Computed values

## molybdenite (MoS$_2$) in #194, Nb–O complex (NbMo–OS), 2H, expt. lattice constants, q = -1, Cs defect symmetry
DFT-PBEsol results
mean distance from O to 2 Mo neighbours (for the defect's O): 2.059 Å